HSE06 on r²SCAN geometries gives an In atom (bonded to 5 O; 3.49 Å from the defect) at an O vacancy (charge +2; the missing O was bonded to 4 In; nearest metals In at 2.2 Å, In at 2.4 Å, In at 2.5 Å, In at 2.8 Å and Zn at 3.3 Å) in amorphous In-Ga-Zn oxide (In:Ga:Zn = 3:1:1) (remark: such values missed their lab check, which had only other elements; a learned potential made the glass; includes a lasting rearrangement of the glass) a quadrupole coupling C_Q of ¹¹⁵In of -373 MHz. r²SCAN gives an In atom (bonded to 5 O; 2.94 Å from the defect) at an O vacancy with one H 6.0 Å away (charge -1; as H on metal; the missing O was bonded to 1 In and 2 Ga; the metals nearest to the vacant site are In at 2.0 Å, Zn at 2.3 Å, Ga at 2.5 Å, Ga at 3.0 Å and In at 3.1 Å) in amorphous In-Ga-Zn-O (In:Ga:Zn = 2:3:1) (remark: such values missed their lab check, which had only other elements; a learned potential made the glass; it may ionize in a larger cell; metals trap two of the electrons, and in HSE06 such forms are almost never as stable as charge +1) a quadrupole coupling C_Q of ¹¹⁵In of 292 MHz and a field-gradient asymmetry η of 0.75. HSE06 on r²SCAN geometries predicts that an In atom (bonded to 5 O; 3.96 Å from the defect) at an O vacancy (charge +2; the missing O was bonded to 3 In; nearest metals In at 2.3 Å, In at 2.5 Å, In at 3.0 Å, In at 3.6 Å and In at 3.7 Å) in amorphous In-Zn oxide (In:Zn = 5:1) (remark: such values missed their lab check, which had only other elements; a learned potential made the glass; includes a lasting rearrangement of the glass) has a quadrupole coupling C_Q of ¹¹⁵In of 177 MHz. r²SCAN predicts that an In atom (bonded to 6 O; 3.97 Å from the defect) at an O vacancy with one H 4.2 Å away (charge -1; as H on metal; the missing O was bonded to 1 In and 2 Ga; the metals nearest to the vacant site are Zn at 1.7 Å, In at 1.8 Å, In at 2.3 Å, In at 2.4 Å and Ga at 3.5 Å) in amorphous In-Ga-Zn-O (In:Ga:Zn = 4:1:1) (remark: such values missed their lab check, which had only other elements; a learned potential made the glass; metals trap two of the electrons, and in HSE06 such forms are almost never as stable as charge +1) has a quadrupole coupling C_Q of ¹¹⁵In of -179 MHz and a field-gradient asymmetry η of 0.88.